DFT results

A neutral Mn vacancy in MnFe3Ni4 (space group P2/m) (32-atom cell, from the pure elements) was studied in BEEF-vdW (remark: doubtful: it includes the strain energy of another functional's geometry), where its formation energy E_f equals 0.92 eV.
Within SCAN+rVV10, V_S[0] (site 1 of 3) in Zn4S3Te (space group No. 160) (32-atom cell, from the pure elements) (remark: doubtful: it includes the strain energy of another functional's geometry) is found to have a formation energy E_f of 4.30 eV.
Sb_i[0] in Sb3Se2 (space group No. 166) (35-atom cell, Sb-rich) was studied in optB88-vdW (remark: doubtful: it includes the strain energy of another functional's geometry), where its formation energy E_f equals 1.67 eV.
A neutral Ga vacancy (site 3 of 5) in Ga5Al3P5As3 (space group P1) (32-atom cell, from the pure elements) was studied in MS-PBEl (remark: doubtful: it includes the strain energy of another functional's geometry), where its formation energy E_f equals 2.54 eV.